Simulation summary

With PET-OMat-S (machine-learned potential), we obtain for SmCoSi (space group P4/nmm, tetragonal) a volume per atom of 18.5 A^3/atom. Calculations on Sn$_3$Pb$_3$C$_4$Ge$_2$ (space group Pmm2, orthorhombic) with r2SCAN yield a volume per atom of 21.3 A^3/atom. Calculations on FeSi-type ZrSb with r2SCAN yield a volume per atom of 22.8 A^3/atom. Calculations on Sc$_2$MnCo$_3$ (space group P-3m1, trigonal) with r2SCAN yield a volume per atom of 14.0 A^3/atom. Calculations on Mg$_3$S$_2$Se (space group Cm, monoclinic) with LDA yield a volume per atom of 23.6 A^3/atom. With rev-vdW-DF2, we obtain for Sn2Zn2TeSSe2 (space group P3m1) (at 2 GPa) a volume per atom of 26.2 A^3/atom. With SevenNet-0 (machine-learned potential), we obtain for Mg$_4$Pt$_2$GaSn (space group P-6m2, hexagonal) a volume per atom of 19.0 A^3/atom. With rVV10, we obtain for FeOBr (space group P2/c, monoclinic) a volume per atom of 17.9 A^3/atom.